Computed values

According to PBEsol ΔSCF on r²SCAN+rVV10 geometries, a surface Ru atom (bonded to 9 Ru, and to Si of the adsorbate; level with the adsorbate-free surface's top heavy atom; one of 3 alike) beside intact adsorbed SiF2 on clean Ru(0001) surface (adsorption density 0.99 nm⁻²) (remark: its lab check passed, but had no case like this) has a core-level Ru 3d5/2 binding energy (from the Fermi level, calibrated to one measured line) of 279.58 eV and a core-level Ru 3d5/2 binding-energy shift (relative to the substrate's own line) of -0.41 eV.
At the r²SCAN ΔSCF on r²SCAN+rVV10 geometries level, a surface Ru atom (bonded to 6 Al and 4 Ru, and to C and Al of the adsorbate; 0.2 Å above the adsorbate-free surface's top heavy atom) beside reacted AlMe2Cl (split into C2H6Al (on Ru) and Cl (on Al and Ru)) on bare, unpassivated (110) RuAl (adsorption density 1.00 nm⁻²) (remark: its lab check passed, but had no case like this; its calibration, in a metal, may not carry over; other products may be lower) shows a core-level Ru 3d5/2 binding energy (from the Fermi level, calibrated to one measured line) of 278.90 eV.